Crystal  Symmetry  Method  Result
rhombohedral intermetallic ScMgPd$_{4}$Sn$_{2}$  R$\bar{3}$m, #166  r²SCAN  Sc 3d PDOS per atom integrated over occupied states 1.8; mean energy of the filled scandium 3d states measured from the Fermi level -2.75 eV; Pd 4d PDOS per atom integrated over occupied states 9.4; mean energy of the filled palladium 4d states measured from the Fermi level -3.47 eV; Sn 5s PDOS per atom integrated over occupied states 1.4; mean energy of the filled tin 5s states measured from the Fermi level -8.24 eV
ScPdZnGa  F-43m  r²SCAN  Ga 4s PDOS per atom integrated over occupied states 1.3; mean energy of the filled gallium 4s states measured from the Fermi level -6.98 eV; Ga 4p PDOS per atom integrated over occupied states 2.9; mean energy of the filled gallium 4p states measured from the Fermi level -3.09 eV
Sr3Au2P4  C2/m  r²SCAN  Au 5d PDOS per atom integrated over occupied states 9.6; mean energy of the filled gold 5d states measured from the Fermi level -6.01 eV; P 3p PDOS per atom integrated over occupied states 4.1; mean energy of the filled phosphorus 3p states measured from the Fermi level -4.18 eV
Sc5CoCu2  Pbam  r²SCAN  Sc 3d PDOS per atom integrated over occupied states 1.9; mean energy of the filled scandium 3d states measured from the Fermi level -1.53 eV; Co 3d PDOS per atom integrated over occupied states 8.0; mean energy of the filled cobalt 3d states measured from the Fermi level -1.81 eV; Cu 3d PDOS per atom integrated over occupied states 9.7; mean energy of the filled copper 3d states measured from the Fermi level -3.31 eV
Pd3CuSb8  R-3  r²SCAN  Pd 4d PDOS per atom integrated over occupied states 9.2; mean energy of the filled palladium 4d states measured from the Fermi level -3.89 eV; Cu 3d PDOS per atom integrated over occupied states 9.7; mean energy of the filled copper 3d states measured from the Fermi level -3.73 eV; Sb 5s PDOS per atom integrated over occupied states 1.7; mean energy of the filled antimony 5s states measured from the Fermi level -9.29 eV
orthorhombic gold aluminum silicide Au$_{8}$Al$_{2}$Si  Immm, #71  r²SCAN  Au 5d PDOS per atom integrated over occupied states 9.7; mean energy of the filled gold 5d states measured from the Fermi level -5.15 eV; Al 3p PDOS per atom integrated over occupied states 2.6; mean energy of the filled aluminum 3p states measured from the Fermi level -4.32 eV; Si 3p PDOS per atom integrated over occupied states 3.1; mean energy of the filled silicon 3p states measured from the Fermi level -4.85 eV
SmCo4B  P6/mmm  r²SCAN  Sm 5d PDOS per atom integrated over occupied states 2.4; mean energy of the filled samarium 5d states measured from the Fermi level -2.88 eV; Co 3d PDOS per atom integrated over occupied states 7.8; mean energy of the filled cobalt 3d states measured from the Fermi level -2.42 eV; B 2p PDOS per atom integrated over occupied states 2.7; mean energy of the filled boron 2p states measured from the Fermi level -4.09 eV
monoclinic VOF$_{2}$  P2, #3  r²SCAN+U  V 3d PDOS per atom integrated over occupied states 2.9; normalized first moment of the occupied V 3d projected density of states about the VBM -3.25 eV; O 2p PDOS per atom integrated over occupied states 4.6; normalized first moment of the occupied O 2p projected density of states about the VBM -3.18 eV; F 2p PDOS per atom integrated over occupied states 5.6; normalized first moment of the occupied F 2p projected density of states about the VBM -4.68 eV
Ni2GeF8  C2/m  r²SCAN+U  Ni 3d PDOS per atom integrated over occupied states 8.1; normalized first moment of the occupied Ni 3d projected density of states about the VBM -1.54 eV; Ge 4s PDOS per atom integrated over occupied states 0.5; normalized first moment of the occupied Ge 4s projected density of states about the VBM -8.03 eV; Ge 4p PDOS per atom integrated over occupied states 0.7; normalized first moment of the occupied Ge 4p projected density of states about the VBM -5.12 eV
monoclinic intermetallic Ni$_{3}$IrGa  P2$_{1}$/c, #14  r²SCAN  Ni 3d PDOS per atom integrated over occupied states 8.8; mean energy of the filled nickel 3d states measured from the Fermi level -2.10 eV; Ir 5d PDOS per atom integrated over occupied states 8.0; mean energy of the filled iridium 5d states measured from the Fermi level -3.58 eV; Ga 4s PDOS per atom integrated over occupied states 1.2; mean energy of the filled gallium 4s states measured from the Fermi level -7.82 eV
orthorhombic gadolinium niobium germanide Gd$_{2}$Nb$_{3}$Ge$_{4}$  Pnma, #62  r²SCAN  Ge 4s PDOS per atom integrated over occupied states 1.3; mean energy of the filled germanium 4s states measured from the Fermi level -8.89 eV; Ge 4p PDOS per atom integrated over occupied states 2.8; mean energy of the filled germanium 4p states measured from the Fermi level -2.86 eV
monoclinic intermetallic Hf$_{4}$Ir$_{3}$Pd  Pm, #6  r²SCAN  Hf 5d PDOS per atom integrated over occupied states 2.9; mean energy of the filled hafnium 5d states measured from the Fermi level -2.98 eV; Ir 5d PDOS per atom integrated over occupied states 8.0; mean energy of the filled iridium 5d states measured from the Fermi level -3.22 eV; Pd 4d PDOS per atom integrated over occupied states 9.2; mean energy of the filled palladium 4d states measured from the Fermi level -4.07 eV